DFT results

Crystal	Case	Functional	Remark	ΔE vs. wurtzite film [meV per formula unit]
layered hexagonal GaN doped with 8.33 cat% Y, held flat	+3% biaxial strain relative to the wurtzite phase's (0001) plane, one Ga44Y4N48 SQS cell	PBEsol	not checked against measurements	351.9
layered hexagonal Al0.75Sc0.25N doped with 8.33 cat% B, held flat	-2% biaxial strain relative to the wurtzite phase's (0001) plane, one Al32Sc12B4N48 SQS cell	LDA	not checked against measurements	262.5
Zn/Si co-substituted AlN in the layered hexagonal phase, kept flat, with cation-site fractions of 8.33% and 8.33%, respectively	-3% biaxial strain relative to the wurtzite phase's (0001) plane, one Al40Zn4Si4N48 SQS cell	r2SCAN+rVV10	not checked against measurements	690.7
layered hexagonal AlN doped with 8.33 cat% Gd, held flat	-1% biaxial strain relative to the wurtzite phase's (0001) plane, one Al44Gd4N48 SQS cell	PBEsol	not checked against measurements	459.1